Simulation summary

Na3 P2 Sb1 Sr3 (P31m); HSEsol; calculated widest band gap in the vicinity of the Fermi level: 1.534 eV; calculated electronic gap between occupied and empty levels: 1.534 eV
Ga1 Ti3 (Pm-3m), (111) surface plane, film 11.5 angstroms in thickness; GGA-PBEsol; DOS within ~0.2 eV of EF: 1.467 states/eV per atom
Ag1 Ir1 Mo1 W1 (Pmma); HSE; DOS within ~0.2 eV of EF: 0.459 states/eV per atom
B4 Ni1 U1 (I4/mmm); GGA-PBEsol; lattice parameter a: 7.392 Å; c lattice constant: 8.425 Å
Nb1 S8 Ta2 W1 (P-6m2), neutral S monovacancy (V_S) (site 3 of 4), 36-atom host supercell, chemical potentials taken from the elemental phases; r²SCAN (remark: doubtful: it includes the strain energy of another functional's geometry); E_form: 2.73 eV
Ba3CaIr2O9 (P-3m1), N substituting for O (next to 2 Ir), 11.1% N; GGA-PBEsol; DOS within ~0.4 eV of EF: 0.272 states/eV per atom; total spin magnetic moment of the cell: 0.000 Bohr magnetons; highest spin magnetic moment among all atomic sites: 0.000 Bohr magnetons
B1 Br5 Sc2 Y2 (C2/m); r2SCAN+rVV10; DOS within ~0.4 eV of EF: 0.382 states/eV per atom
Co7 Fe1 Ni2 (P3m1), Ru substitutional on Co (Ru_Co) (site 2 of 7), 14.3% Ru doping; HSE; DOS within ~0.4 eV of EF: 0.414 states/eV per atom; near-EF spin polarization: -37.36 %; total spin magnetic moment of the cell: 17.38 Bohr magnetons; highest spin magnetic moment among all atomic sites: 3.161 Bohr magnetons